Formula; Symmetry; System; Functional; Average lattice thermal conductivity at 300 K from the Boltzmann transport equation (HSE06) [W/mK]; Lattice thermal conductivity along the least conductive direction at 300 K (BTE, HSE06) [W/mK]; Ratio of largest to smallest principal lattice thermal conductivity at 300 K from the phonon Boltzmann equation at the HSE06 level; Average fractional linewidth Γ/ω at T = 300 K from the HSE06 phonon BTE [%]; Relative coherence contribution to the lattice thermal conductivity at 300 K (BTE, HSE06) [%]
α-bismuth triborate; -; temperature: 300; Boltzmann equation in the hybrid HSE06; 4.09; 1.55; 4.74; 5.27; 6.93
Cu₂BaO₄; Cmmm; temperature: 300; Boltzmann equation in the hybrid HSE06; 13.44; 3.76; 8.36; 1.46; 1.90